DFT results

Ru<sub>3</sub>V<sub>2</sub>Ge (space group Cmmm) by r2SCAN => logarithmic derivative of the magnetic moment with respect to volume 2.09, bulk modulus B 254 GPa
Zn<sub>5</sub>CuPd<sub>2</sub> (space group I4/mmm) by r2SCAN => absorption cross section per particle volume (C<sub>abs</sub>/V) for a small sphere immersed in water, 400 to 700 nm 28 μm²/μm³, absorption cross section per particle volume (C<sub>abs</sub>/V) for a small sphere immersed in water, 700 to 1350 nm 2.4 μm²/μm³
BiLaO<sub>3</sub> (space group C2/c) by r2SCAN => per-atom electron population of the occupied Bi(6p) states 1.5, band center ε_6p − E<sub>VBM</sub> of occupied Bi states -2.55 eV, per-atom electron population of the occupied O(2p) states 4.9, band center ε_2p − E<sub>VBM</sub> of occupied O states -1.42 eV
Ta2FePd (space group P4/mmm) by r2SCAN => average spin moment per Fe atom including induced moments 1.3 μ_B
Ta2Mn3Fe (space group R-3m) by r2SCAN => net magnetization 0.00 Bohr magnetons per atom
LaSeS (space group P2<sub>1</sub>/c) by r2SCAN => elastic modulus c<sub>44</sub> 51.7 GPa, elastic modulus c<sub>55</sub> 34.2 GPa, elastic modulus c<sub>66</sub> 35.3 GPa, elastic modulus c<sub>15</sub> 0.3 GPa, elastic modulus c<sub>25</sub> 2.6 GPa, elastic modulus c<sub>35</sub> 3.7 GPa
Zn<sub>5</sub>Cu<sub>4</sub>Sr<sub>2</sub> (space group C2/m) by r2SCAN => V<sub>zz</sub>(Sr) 3.98 ×10²¹ V/m², asymmetry parameter of the electric field gradient at Sr 0.22, magnitude of the Sr quadrupole coupling constant 29.3 MHz, Sr NQR frequency ν<sub>NQR</sub> (highest line) 4.87 MHz
LiLaEuS3 (space group C2/m) by r2SCAN => per-atom electron population of the occupied S(3p) states 4.8, occupied S 3p band center relative to the Fermi level -3.61 eV